## hydroxylated α-cristobalite SiO2(101) (single silanols, 4.9 OH/nm²), band of the symmetric C-H stretch of CH3 bonded to N (5 modes per cell) at the reacting site after the step La-O-H* + Hf(NMe2)4 → La-O-Hf(NMe2)3* + HNMe2 (earlier: LaCp3 binds at O-H and loses Cp as CpH, then H2O replaces the grafted group's Cp with OH, releasing CpH (twice)), in-plane cell area of 1.6 nm²
rev-vdW-DF2 results
remark: other bonds also changed, which the equation doesn't show; the product may have lower forms
average bond length for the stretching mode: 1.110 Å